Task: estimate the r2SCAN result for I in an interstitial position in NiAl (nickel monoaluminide) (No. 221) (I replaces Al, displaced Al sits on a Ni site, displaced Ni goes off-lattice (lowest-energy site), 9 Ni/6 Al neighbours).
Answer: lowest of the three local vibrational mode energies of I (host atoms fixed) 14 meV, second-lowest of the three local vibrational mode energies of I (host atoms fixed) 16 meV and highest vibrational mode energy ħω of I (host atoms fixed) 16 meV

Q: What does r2SCAN give for I migration by the interstitial mechanism in OsAl (Pm-3m) (at rest I takes a site of Al and pushes that atom out, at the highest saddle for diffusion in three dimensions, I next to 3 Os and 6 Al, host Os displaced off the lattice sites)?
A: The lowest of the three local vibrational mode energies of I (host atoms fixed) is 24 meV, the second-lowest of the three local vibrational mode energies of I (host atoms fixed) is 26 meV and the highest vibrational mode energy ħω of I (host atoms fixed) is 36 meV.

Task: estimate the r2SCAN result for the V_Ti–I complex in TiSi (titanium monosilicide) (No. 62) (I coordinated by 6 Si and 4 Ti, host Si displaced from the lattice sites).
Answer: lowest of the three local vibrational mode energies of I (host atoms fixed) 19 meV, second-lowest of the three local vibrational mode energies of I (host atoms fixed) 20 meV and highest vibrational mode energy ħω of I (host atoms fixed) 23 meV

Task: estimate the r2SCAN result for I migration by the interstitial mechanism in Ni2Al3 (P-3m1) (at rest I takes a site of Al and pushes that atom out, at the highest saddle for diffusion along [001], I next to 6 Ni and 7 Al, host Al displaced off the lattice sites).
Answer: lowest of the three local vibrational mode energies of I (host atoms fixed) 12 meV, second-lowest of the three local vibrational mode energies of I (host atoms fixed) 22 meV and highest vibrational mode energy ħω of I (host atoms fixed) 22 meV